Calculated properties

BSe2 (No. 14); derived from G0W0 with the Bethe-Salpeter equation (from r²SCAN) and from G0W0 from r²SCAN; S1 exciton binding energy normalized to the lowest direct G₀W₀ bandgap: 22.3 %